Calculated properties

Task: estimate the r2SCAN meta-GGA result for Sc3GaTe2 [C2/m, #12].
Answer: optical absorption per unit volume of a small spherical particle in water between 400 and 700 nm 16 μm²/μm³ and optical absorption per unit volume of a small spherical particle in water between 700 and 1350 nm 7.3 μm²/μm³

Task: estimate the r2SCAN+rVV10 result for niobium ditelluride (NbTe2) [Fmm2, #42].
Answer: optical absorption per unit volume of a small spherical particle in water between 400 and 700 nm 7.1 μm²/μm³ and optical absorption per unit volume of a small spherical particle in water between 700 and 1350 nm 3.4 μm²/μm³